DFT results

| formula | case | functional | remark | result |
|---|---|---|---|---|
| CHCHCH(ads) → C₂H₂(ads) + CH(ads) on Cu(111) | - | RPBE//rev-vdW-DF2 | not checked against measurements | ΔE of reaction with adsorbates at infinite separation 0.99 eV |
| amorphous Si₃N₄ with surface densities of 4.3 NH₂ and 4.3 NH per nm² | reaction N-H* + AlMe3 → N-AlMe2* + CH4 (AlMe3 = trimethylaluminium), 1.16 nm² supercell | rev-vdW-DF2//r2SCAN+rVV10 | not checked against measurements; its edge-sharing tetrahedra may be unusually reactive; one patch of a glass that a learned potential made; the slab has a lower form | E(adsorbed products) − E(separated reactants) -1.50 eV; energy of the separated products relative to the separated reactants -1.34 eV; E(separated products) − E(separated reactants), with the surface annealed -2.15 eV; desorption energy of the gaseous by-product 0.15 eV |
| the reaction SiCl2SiCl3* → SiCl3* + SiCl2* on Si-terminated tetragonal MoSi2(112) precovered with 7.3 N per nm² | 1.24 nm² cell | optB88-vdW//rev-vdW-DF2 | not checked against measurements; the surface itself rearranges; the layer rearranges into a lower form than its reference; the layer has a lower arrangement that the search missed; may include a further rebuilding of the surface | ΔE of reaction with adsorbates at infinite separation -0.07 eV |
| the reaction Ti(C2H5)(CH3)Cl2* → Ti(C2H4)(CH3)Cl2* + H* on Al-terminated Al3Ti(110) | - | r2SCAN+rVV10//rev-vdW-DF2 | this method puts whole depositions too far uphill | ΔE of reaction with adsorbates at infinite separation 0.35 eV |
| OH-terminated α-cristobalite SiO₂(101), 4.9 single SiOH/nm² | reaction O-SiH(NMe2)2* + O → O-Si(NMe2)2* + OH (hydrogen abstraction by a radical; following O-H* + SiH(NMe2)3 → O-SiH(NMe2)2* + HNMe2; the grafted Si is bonded to one O of the surface), 1.63 nm² surface cell | r2SCAN+rVV10 | not checked against measurements | reaction energy for the lowest-energy site found, between separated reactants and separated products -0.59 eV |
| clean (10-10) facet of wurtzite-phase ZnO | reaction HfCl3* → HfCl2* + Cl* (further dissociation; following HfCl4 → HfCl3* + Cl*; the grafted Hf is bonded to three O of the surface), 1.34 nm² surface cell | rev-vdW-DF2//r2SCAN+rVV10 | not checked against measurements | reaction energy -0.38 eV; best-site reaction energy to the product, among the sites sampled -1.69 eV |
| SiCl₃CH₃* → CH₃* + SiCl₃* reaction on silicon-terminated IrSi(011) (axes b < a < c) | - | optB88-vdW//rev-vdW-DF2 | not checked against measurements | ΔE of reaction with adsorbates at infinite separation -1.18 eV |
| (2×1)-reconstructed Si₀.₅Ge₀.₅(100) with each dimer atom capped by one Cl | reaction Cl* + B2H6 → H* + B2H5Cl, 1.22 nm² supercell | r2SCAN+rVV10 | not checked against measurements; one random arrangement of the alloy | E(adsorbed products) − E(separated reactants) 0.18 eV; energy of the separated products relative to the separated reactants 0.26 eV; desorption energy of the gaseous by-product 0.08 eV |
| dissociation of Ta(NH₃)Br₃* into Ta(NH₂)Br₃* and H* on N-terminated ε-TaN(10-11) | - | RPBE//rev-vdW-DF2 | this method puts whole depositions too far uphill | ΔE of reaction with adsorbates at infinite separation -0.96 eV |
| the reaction SiCH3* → CH3* + Si* on Si-terminated PtSi(011) (axes b < a < c) | - | r2SCAN+rVV10//rev-vdW-DF2 | not checked against measurements | ΔE of reaction with adsorbates at infinite separation -0.52 eV |
| bare amorphous Al2O3 | reaction MoCl5 → MoCl4* + Cl* at a full inhibitor layer of (dimethylamino)trimethylsilane (bound by SiMe3(NMe2) → SiC4H12N* + CH3*; 0.9 per nm²), 1.11 nm² cell | rev-vdW-DF2//r2SCAN+rVV10 | not checked against measurements; one patch of a glass that a learned potential made | E(adsorbed products) − E(separated reactants) -1.30 eV |
| SiH₄ + Br → SiH₃ + HBr reaction with all species adsorbed on Mo(111) | - | RPBE//rev-vdW-DF2 | not checked against measurements | ΔE of reaction with adsorbates at infinite separation 0.68 eV |
| amorphous WO3 with 4.1 OH per nm² (a model of tungsten's native oxide) | reaction hexyne → C6H9* + H* (by C-H scission; hexyne = 3-hexyne), 1.46 nm² cell | rev-vdW-DF2//r2SCAN+rVV10 | not checked against measurements; one patch of a glass that a learned potential made | E(adsorbed products) − E(separated reactants) 0.59 eV |
| reaction Cu(acac)* + H* → Cu* + Hacac* on Al-terminated θ-CuAl2(001) | Hacac: acetylacetone (enol), acac: acetylacetonate | optB88-vdW//rev-vdW-DF2 | this method puts whole depositions too far uphill; the surface itself rearranges | ΔE of reaction with adsorbates at infinite separation 0.79 eV |
| reaction Ru(chd)(CO)2* → Ru(CO)2* + chd* on Ru/Si-terminated CsCl-type RuSi(110) | chd: 1,3-cyclohexadiene | RPBE//rev-vdW-DF2 | this method puts whole depositions too far uphill | ΔE of reaction with adsorbates at infinite separation 0.23 eV |
| elementary step cyclo[C(C(C)(CH₂))CH(O)CHC(C)CHCH]* + O* -> cyclo[C(C(C)(CH₂))CH(O)CC(C)CHCH]* + OH* on the Ru(0001) surface | - | rev-vdW-DF2 | not checked against measurements | ΔE of reaction with adsorbates at infinite separation 1.60 eV |